Computed values

SrCoTeO$_5$ in No. 15 / r2SCAN+U (remark: elastically unstable) / elastic tensor component C$_{44}$: -12.5 GPa / elastic tensor component C$_{55}$: 64.1 GPa / elastic tensor component C$_{66}$: 13.8 GPa / elastic tensor component C$_{15}$: 60.2 GPa / elastic tensor component C$_{25}$: 24.6 GPa / elastic tensor component C$_{35}$: -1.7 GPa
InCrUO$_6$ in No. 163 / HSE06 / size of the largest magnetic moment inside any chromium atomic sphere: 2.45 Bohr magnetons
AgS2O6Cl2 in P-1 / r2SCAN+rVV10 / electron effective mass m*: 9.00 m_e
HgFeCl$_2$ in No. 12 / r2SCAN+U+rVV10 / magnetic moment per atom: 0.00 μB/atom
SrPtAl$_{11}$ in No. 12 / r²SCAN / average Bader volume per Sr atom: 18.1 Å3 / average Bader volume per Pt atom: 34.5 Å3 / average Bader volume per Al atom: 16.0 Å3
Ag$_2$Mg$_3$(AsO$_4$)$_3$ in No. 15 / r²SCAN / average Bader charge of Ag: 0.82 e / average Bader charge of Mg: 1.78 e / average Bader charge of As: 2.85 e / average Bader charge of O: -1.29 e
Ho2CuGe4O12 in P-1 / r²SCAN / elastic tensor component C$_{45}$: -12.0 GPa / elastic tensor component C$_{46}$: 3.6 GPa / elastic tensor component C$_{56}$: -1.3 GPa
LaGa$_2$Bi in No. 123 / r2SCAN+rVV10 / plasma frequency: 5.09 eV / RMS Fermi velocity: 8.44 ×10⁵ m/s / figure of merit ρ$_{0λ}$: 16.7 ×10⁻¹⁶ Ω m² / minimum unscreened plasma frequency: 4.97 eV / max. plasma freq.: 5.31 eV / ρλ along the most favorable axis: 15.2 ×10⁻¹⁶ Ω m²
BaY4Te6 in Cmcm / r2SCAN+rVV10 / Y–Te nearest-neighbor distance: 2.99 Å / Ba–Te nearest-neighbor distance: 3.40 Å
SrSn$_5$ in No. 71 / r²SCAN / EFG V$_{zz}$ (Sr): -2.11 ×10²¹ V/m² / (V$_{xx}$ − V$_{yy}$)/V$_{zz}$ at the Sr site: 0.67 / Sr quadrupolar coupling magnitude: 15.5 MHz / highest pure quadrupole resonance frequency of strontium: 2.49 MHz
TlZnCrF6 in P312 / r2SCAN+U / mean combined spin moment of each Cr atom and the polarization it induces: 3 Bohr magnetons
ZrNi$_5$ in No. 65 / r²SCAN / first-neighbor distance r(Ni–Ni): 2.43 Å / Zr–Ni nearest-neighbor distance: 2.59 Å